First-principles data

orthorhombic (Pca2_1) Hf0.5Zr0.5O2(001) ferroelectric capacitor with W(110) electrodes at zero bias, thickness: 8 cation planes, alloy: ordered, electrodes: bcc W strained to the film, model: abrupt, single-domain, P reference: cubic fluorite, top interface: 100% Y on the outermost cation sites and 1/2 O removed per site, P direction: top to bottom; LDA on r²SCAN+rVV10 geometries (remark: the same calculation in HSE06 missed its lab check); Φ_n (P pointing away from the interface): 2.21 eV; electron barrier height for polarization directed toward the interface: 1.60 eV; hole barrier height for polarization directed away from the interface: 1.79 eV; hole barrier height for polarization directed toward the interface: 2.39 eV
wurtzite Al0.67Sc0.33N(0001) film sandwiched between two Al(111) electrodes under short-circuit boundary conditions, t_FE = 12 cation layers, ordered alloy (minority-cation zigzag chains), Al (fcc) strained to the FE, abrupt interfaces, single domain; LDA on r²SCAN+rVV10 geometries (remark: the same calculation in HSE06 missed its lab check; an electrode reconstructed); Φ_n (P pointing away from the interface): 0.63 eV; electron barrier height for polarization directed toward the interface: 0.79 eV; hole barrier height for polarization directed away from the interface: 2.15 eV; hole barrier height for polarization directed toward the interface: 2.00 eV
a shorted capacitor of tetragonal (P4mm) PbTiO3 (001) between V(001) electrodes, 16 cation planes thick, ending in TiO2 below and PbO above, bcc V strained to fit the film, abrupt single-domain model, polarized toward the top interface; PBEsol with a finer k-mesh on r²SCAN+rVV10 geometries (remark: the same calculation in HSE06 missed its lab check; the electrode is strained by up to 7.9%; carriers spilled into the film in r2SCAN+rVV10, so barriers and fields reflect a pinned band edge, not the interface); Φ_n (P pointing away from the interface): 0.00 eV; electron barrier height for polarization directed toward the interface: 0.08 eV; hole barrier height for polarization directed away from the interface: 1.72 eV; hole barrier height for polarization directed toward the interface: 1.64 eV
wurtzite GaN(0001) film sandwiched between two Mo(110) electrodes under short-circuit boundary conditions, monodomain ferroelectric 8 cation layers thick, bcc Mo strained to be commensurate with it, sharp interfaces; PBEsol with a finer k-mesh on r²SCAN+rVV10 geometries (remark: the same calculation in HSE06 missed its lab check; a band edge is near the Fermi level in r2SCAN+rVV10, so carriers may spill into the film; in GaN, electron barriers came out too high and hole barriers too low); Φ_n (P pointing away from the interface): 0.08 eV; electron barrier height for polarization directed toward the interface: 1.10 eV; hole barrier height for polarization directed away from the interface: 1.82 eV; hole barrier height for polarization directed toward the interface: 0.80 eV
a shorted capacitor of wurtzite Al0.86Sc0.14N (0001) between Pt(111) electrodes, 8 cation planes thick, ordered alloy with zigzag chains of the rarer cation, fcc Pt strained to fit the film, abrupt single-domain model; RPBE on r²SCAN+rVV10 geometries (remark: the same calculation in HSE06 missed its lab check); Φ_n (P pointing away from the interface): 2.19 eV; electron barrier height for polarization directed toward the interface: 2.40 eV; hole barrier height for polarization directed away from the interface: 1.37 eV; hole barrier height for polarization directed toward the interface: 1.17 eV
MFM capacitor at 0 V (ferroelectric: tetragonal P4mm PbTiO3 (001), both electrodes: Ag (001)), 17 cation planes thick, ending in TiO2, fcc Ag strained to fit the film, abrupt single-domain model; r²SCAN+rVV10 (remark: the same calculation in HSE06 missed its lab check; the electrode is strained by up to 5.0%; carriers spilled into the film in r2SCAN+rVV10, so barriers and fields reflect a pinned band edge, not the interface); Φ_n (P pointing away from the interface): 0.69 eV; electron barrier height for polarization directed toward the interface: -0.50 eV; hole barrier height for polarization directed away from the interface: 1.25 eV; hole barrier height for polarization directed toward the interface: 2.44 eV
orthorhombic (Pca2_1) Hf0.5Zr0.5O2(001) ferroelectric capacitor with Nb(110) electrodes at zero bias, 8 cation layers, ordered cation arrangement, mismatch taken up by straining the bcc Nb, abrupt interfaces, no domain walls, P = 0 taken at cubic fluorite; TASK on r²SCAN+rVV10 geometries (remark: the same calculation in HSE06 missed its lab check); Φ_n (P pointing away from the interface): 1.39 eV; electron barrier height for polarization directed toward the interface: 1.13 eV; hole barrier height for polarization directed away from the interface: 3.97 eV; hole barrier height for polarization directed toward the interface: 4.23 eV
orthorhombic (Pca2_1) Hf0.5Zr0.5O2(001) ferroelectric capacitor with Mo(110) electrodes at zero bias, 8 cation planes thick, ordered alloy, bcc Mo strained to fit the film, abrupt single-domain model, polarization counted from cubic fluorite, with 1/2 O added and 1/2 H added for each outermost cation at its top interface, polarized toward the top interface; RPBE on r²SCAN+rVV10 geometries (remark: the same calculation in HSE06 missed its lab check); Φ_n (P pointing away from the interface): 1.43 eV; electron barrier height for polarization directed toward the interface: 1.33 eV; hole barrier height for polarization directed away from the interface: 2.73 eV; hole barrier height for polarization directed toward the interface: 2.82 eV